DFT results

| compound | space group | case | expt. | functional | remark | result |
|---|---|---|---|---|---|---|
| FeScSi | Pnma | - | - | r2SCAN meta-GGA | - | energy of formation -0.6 eV/atom |
| YbBa<sub>2</sub>SbO<sub>6</sub> | Fm-3m | - | - | r2SCAN meta-GGA | the magnetic order is undecided | largest atomic moment 0.94 μB; magnetisation 0.00 T; lead of parallel spins over the best other order -1 meV per magnetic atom |
| delafossite cuprous ferrite | - | temperature: 300, mass of: Cu, mass: 16.0 | - | Boltzmann equation in r2SCAN+U, with Cu's mass set to 16 | - | mean width of the phonons, as a share of their frequency, at 300 K by the Boltzmann equation in r2SCAN+U, with one element's mass changed 1.80 %; share of the lattice thermal conductivity that is tunnelling between modes at 300 K by the Boltzmann equation in r2SCAN+U, with one element's mass changed 1.00 %; share of the heat-carrying phonons' scattering that is by four-phonon collisions at 300 K by the Boltzmann equation in r2SCAN+U, with one element's mass changed 14.0 %; free path beyond which half of the heat is carried at 300 K by the Boltzmann equation in r2SCAN+U, with one element's mass changed 117.1 nm |
| Ta<sub>4</sub>Li<sub>2</sub>O<sub>11</sub> | R-3c | - | - | HSE06 hybrid DFT | - | theoretical least direct gap 5.21 eV; theoretical band gap with spin-orbit coupling 4.91 eV; density 7.46 g/cm³; energy above competing phases 23 meV/atom |
| Au<sub>3</sub>LaSi<sub>2</sub>(10-12) slab | P6/mmm | - | - | r2SCAN meta-GGA | - | work function 4.0 eV |
| Nb3WSe8 | Pm | - | - | optB86b-vdW | - | density 7.07 g/cm³; energy above competing phases 9 meV/atom; states at Fermi level 0.71 per eV per atom |
| LuGaO3 | P63cm | - | LuGaO3 (phase not stated): density = 8.8 g/cm³ | r2SCAN meta-GGA | - | density 8.23 g/cm³; energy above competing phases 12 meV/atom; cohesive energy 6.13 eV/atom |
| InSiS3 | P-31m | - | - | Boltzmann equation in r2SCAN+rVV10 | - | share of the lattice thermal conductivity that is tunnelling between modes at 300 K by the Boltzmann equation in r2SCAN 2.69 %; ratio of the best direction's lattice thermal conductivity to the worst's at 300 K by the Boltzmann equation in r2SCAN 3.23; lattice thermal conductivity in r2SCAN with dispersion forces at 300 K in the worst direction 2.12 W/(m K); mean width of the phonons, as a share of their frequency, in r2SCAN with dispersion forces at 300 K 1.9 %; mean lattice thermal conductivity at 300 K by the Boltzmann equation in r2SCAN 5.27 W/(m K) |
| AlSiS | R-3m | temperature: 300 | - | HSE06+D3 | - | lattice thermal conductivity in its best direction at 300 K by the Boltzmann equation in HSE06 40.76 W/(m K); mean lattice thermal conductivity with one isotope of each element at 300 K by the Boltzmann equation in HSE06 29.26 W/(m K); share of the heat-carrying phonons' scattering that is by four-phonon collisions at 300 K by the Boltzmann equation in HSE06 7.0 %; free path beyond which half of the heat is carried at 300 K by the Boltzmann equation in HSE06 79.2 nm; lattice thermal conductivity along a at 300 K by the Boltzmann equation in HSE06 40.76 W/(m K); lattice thermal conductivity along b at 300 K by the Boltzmann equation in HSE06 40.76 W/(m K) |
| V<sub>2</sub>TiO<sub>4</sub> | Fd-3m | - | - | HSE06 hybrid DFT | - | free path beyond which half of the heat is carried at 300 K by the Boltzmann equation in HSE06 82.3 nm; share of the heat-carrying phonons' scattering that is by four-phonon collisions at 300 K by the Boltzmann equation in HSE06 8.4 %; share of the lattice thermal conductivity in HSE06 at 300 K that is left in grains of 50 nm 40.2 % |
| Ti<sub>3</sub>CBi | Pm-3m | - | - | r2SCAN meta-GGA | - | volume 16 Å³/atom |
| Hf<sub>6</sub>ScN<sub>8</sub> | Fm-3m | - | - | linear response in r2SCAN | - | electron-phonon coupling λ in r2SCAN 0.41 |
| Bi<sub>2</sub>OSe<sub>2</sub> | P4/nmm | - | - | HSE06+D3 | - | theoretical least direct gap 1.02 eV; density 8.60 g/cm³; energy above competing phases 37 meV/atom |
| InYSe<sub>2</sub> | R-3m | start: r²SCAN | - | GW (G₀W₀@r2SCAN) | - | theoretical band gap 1.7 eV |
| chromium diselenide | P-3m1 | - | - | Meep, on r2SCAN+rVV10 | - | wire-grid extinction ratio at 365 nm 22.4 dB; wire-grid transmittance at 365 nm 66 % |
| TiW4 | R-3m | - | - | r2SCAN meta-GGA | - | width of the hyperbolic range of photon energy 0.00 eV; chroma C* 2; lightness L* 79.8; redness a* 1; yellowness b* 2; least plasma energy over polarisations 4.59 eV |
| FeTlF<sub>3</sub> | Cmmm | - | - | r2SCAN+U | - | energy of formation -2.3 eV/atom |
| Pd<sub>2</sub>Rh<sub>7</sub>Pr<sub>3</sub> | R-3m | - | - | r2SCAN meta-GGA | - | width of the hyperbolic range of photon energy 0.00 eV; chroma C* 4; lightness L* 83; redness a* 3; yellowness b* 3; least plasma energy over polarisations 2.81 eV |
| FeAlF5 | Immm | - | - | r2SCAN+U | - | net moment 0.0 μB/atom |
| Ni | Fm-3m | - | - | r2SCAN meta-GGA | - | ratio of the second-greatest to the greatest of the three principal plasma energies 1; share of sunlight that a flat surface absorbs 26 %; transmittance of daylight through a film 10 nm thick 16.6 %; plasmonic quality −ε1/ε2 at 555 nm 0.52; reflectance at 555 nm 68 %; contrast of the reflectance between polarisations at 555 nm 0 points |
| Ni15Zn4Sb | P4/mmm | - | - | r2SCAN meta-GGA | - | volume 11 Å³/atom |
| chalcopyrite-type zinc germanium phosphide | - | - | - | r2SCAN+rVV10 | - | theoretical Kane energy of the transition across the least direct gap 0.00 eV |
| HfGdB<sub>4</sub> | P6/mmm | - | - | r2SCAN meta-GGA | - | net moment 0.0 μB/atom |
| Cr<sub>2</sub>Ba<sub>3</sub>Se<sub>6</sub> | R-3c | - | - | r2SCAN meta-GGA | - | energy of formation -1.7 eV/atom |
| Na2Sn2Bi | Cmmm | - | - | r2SCAN+rVV10 | - | volume 27 Å³/atom |
| Mg3CdS4 | P-43m | - | - | r2SCAN+rVV10 | - | volume 23 Å³/atom |
| In<sub>2</sub>CaN<sub>2</sub> | R-3m | - | - | r2SCAN meta-GGA | - | lattice thermal conductivity in its best direction at 300 K by the Boltzmann equation in r2SCAN 18.22 W/(m K) |
| LiZnPS4 | I-4 | - | - | r2SCAN+rVV10 | - | net moment 0.0 μB/atom |
| NaYGeO4 | Pnma | - | - | r2SCAN with independent particles and HSE06's gap | - | Abbe number 50.1; spread of the onset of absorption between polarisations 0.31 eV; electronic permittivity by independent particles 2.96; limiting solar efficiency of a film 500 nm thick 0.0 %; absorption coefficient at 589 nm 0.00 per μm |
| ordered MgTe<sub>0.75</sub>Se<sub>0.25</sub> | P-4m2 | - | - | HSE06 hybrid DFT | - | theoretical band gap 3.0 eV |
| MgScBO4 | Pnma | temperature: 300 | - | Boltzmann equation in PET-MAD, on a structure that the potential relaxed and DFT didn't | - | mean lattice thermal conductivity at 300 K by the Boltzmann equation in a learned potential 5.14 W/(m K); lattice thermal conductivity in its best direction at 300 K by the Boltzmann equation in a learned potential 7.63 W/(m K); lattice thermal conductivity in its worst direction at 300 K by the Boltzmann equation in a learned potential 3.78 W/(m K); ratio of the best direction's lattice thermal conductivity to the worst's at 300 K by the Boltzmann equation in a learned potential 2.02; mean lattice thermal conductivity with one isotope of each element at 300 K by the Boltzmann equation in a learned potential 5.21 W/(m K); mean width of the phonons, as a share of their frequency, at 300 K by the Boltzmann equation in a learned potential 2.77 % |
| ordered ZnSe<sub>0.8</sub>S<sub>0.2</sub> | R3m | - | - | Boltzmann equation in r2SCAN | - | share of the lattice thermal conductivity that is tunnelling between modes at 300 K by the Boltzmann equation in r2SCAN 1.21 %; ratio of the best direction's lattice thermal conductivity to the worst's at 300 K by the Boltzmann equation in r2SCAN 1.17; lattice thermal conductivity in its worst direction at 300 K by the Boltzmann equation in r2SCAN 13.28 W/(m K); mean width of the phonons, as a share of their frequency, at 300 K by the Boltzmann equation in r2SCAN 1.31 %; mean lattice thermal conductivity in r2SCAN at 300 K 14.8 W/(m K) |